Computed values

With HSE06, we obtain for Li2CdSiS2Se2 [Fmm2, orthorhombic] a volume of 22.2 Å³/atom.
With r2SCAN-L, we obtain for CdHfPd2 [Fm-3m, cubic] a volume of 17.6 Å³/atom.
Calculations on TiOsFeAl [F-43m, cubic] (+2.4% equibiaxial strain in (001)) with r2SCAN yield a magnetic moment of 0.25 μB/atom.
With r2SCAN, we obtain for MnNi15 [Pm-3m] a density of 9.000 g/cm³, a mean distance to the nearest neighbour of 2.391 Å, a lattice constant a of 5.567 Å and a mean distance from the Ni site to its 8 nearest neighbours of 2.408 Å.
With HSE06, we obtain for CrCo2B4 [Immm] a density of states within about 0.2 eV of the Fermi level of 0.237 states/eV per atom.
Calculations on Rh3Pt2 [R-3m, rhombohedral] with r2SCAN yield a density of 16.09 g/cm³, a mean distance to the nearest neighbour of 2.687 Å, a lattice constant a of 2.726 Å, a lattice constant c of 33.62 Å and a mean distance from the Pt site to its 12 nearest neighbours of 2.766 Å.
Calculations on Ge3Si2C [P3m1, trigonal] (uniaxially strained by -1.5% along [0001]) with GFN1-xTB (tight binding) yield a volume of 19.6 Å³/atom.
With PBEsol, we obtain for ordered GaP0.5As0.5 [R-3m, rhombohedral] an elastic Debye temperature of 370.2 K.